Simulation summary

At the r2SCAN level, a near-interfacial C_i defect in the Al₂O₃-on-4H-SiC(0001) structure (4.4 Å into the amorphous Al2O3 from interface 2, the C face, (000-1), of 4H-SiC against Al2O3, bonded to 1 Al + 2 O at charge +2, bonded to 3 Al + 1 O at charge -2) (remark: one site in one model; includes a wider rearrangement of the stack; the same calculation in HSE06 missed its lab check) shows a Fermi level above the 4H-SiC VBM at which charge states +2 and 0 have equal formation energy of 1.03 eV and a Fermi level above the 4H-SiC VBM at which charge states 0 and -1 have equal formation energy of 1.29 eV.